Simulation summary

[ωB97M-V/C-PCM//B3LYP-D4] SiH2(SiH3)-SiH3 + HO2⁻ (aqueous Si–Si cleavage, O–O bond retained, Si cluster model), associative pathway, 3 additional explicit waters, etchant concentration 1 mol/L (remark: this method missed its lab check; the change with temperature is unreliable; rough, as its top isn't a saddle): log10 of the reaction rate per bond in 1/s from the Eyring equation at 80 °C with 1 M etchant = 3.5
[RPBE] CsCl-type PdAl: unit-cell edge length a = 3.098 angstrom [measured: a = 3.049 Å (CsCl type, phase stable above 1128 K)]